Calculated properties

SrRh2B2N in No. 139, at 10 GPa
functional: HSEsol
density of states within about 0.2 eV of the Fermi level: 0.132 states/eV per atom

SrMgCu2 in R3m, on the lattice of SrMgZn2
functional: r²SCAN+D3(BJ)
density of states within about 0.2 eV of the Fermi level: 0.482 states/eV per atom
mean Fermi velocity: 6.420 10⁵ m/s

Ti2Ru4RhAl3 in No. 99
functional: DFT-LDA
density of states within about 0.2 eV of the Fermi level: 0.482 states/eV per atom

TiCuZnGa in No. 47
functional: MS-B86bl
density of states within about 0.2 eV of the Fermi level: 0.671 states/eV per atom
mean Fermi velocity: 3.860 10⁵ m/s